compound, symmetry, system, theory, remark, aluminum-27 A-tensor principal value closest to zero [MHz], ²⁷Al principal hyperfine constant Aii (middle in magnitude) [MHz], largest-magnitude principal value of the ²⁷Al hyperfine tensor [MHz]
wurtzite AlN, -, "substitutional Os on the Al site, charge 0, spin 1/2, about Cs symmetry, nucleus: Al with 4 N at 1.85 to 1.89 Å, 3.26 Å from the atom with the most spin, mean of 2 alike", HSE06, the isotropic part lacks core polarization, 28.9, 29.4, 35.6
alpha-Al2O3, R-3c, "pair made of substitutional C on the O site and substitutional C on the O site, charge -1, spin 1/2, about C1 symmetry, nucleus: Al with 5 O at 1.87 to 2.05 Å and 1 C at 1.92 Å, 2.76 Å from the atom with the most spin", HSE06, the isotropic part lacks core polarization, 164, 165, 192